DFT results

Task: estimate the r²SCAN+rVV10 result for the (102) surface of C12H6Li2O4 (P21/c) (ending in 2 H over O).
Answer: surface energy 0.2 J/m²

Task: estimate the DFT-r2SCAN result for the (110) face of CuIrSiS4 (Imma) (terminated by half a plane of Cu over 2 S).
Answer: surface energy 0.8 J/m²

Task: estimate the DFT-r2SCAN result for the (100) face of Pr3NS3 (Pnma) (terminated by S over Pr).
Answer: surface energy 0.5 J/m²

Q: What does DFT-r2SCAN give for the (100) face of PuIr2Si2 (P4/nmm) (terminated by PuIr2Si2 over PuIr2Si2)?
A: The surface energy is 1.8 J/m².

Q: What does DFT-r2SCAN give for the (101) face of Th2Ag (I4/mcm) (terminated by Th over Ag)?
A: The surface energy is 1.3 J/m².

Q: What does DFT-r2SCAN give for the (0001) face of Hf6CN2 (P-31m) (terminated by 3 Hf over CN2)?
A: The surface energy is 2.2 J/m².

Task: estimate the DFT-r2SCAN result for the (01-1) face of TiNbSbO6 (P-1) (terminated by O (out of NbO) over O, O, Nb (out of NbO) and Sb).
Answer: surface energy 0.8 J/m²

Task: estimate the DFT-r2SCAN result for the (101) face of Ag2PdF6 (P42/mnm) (terminated by AgF over F).
Answer: surface energy 0.3 J/m²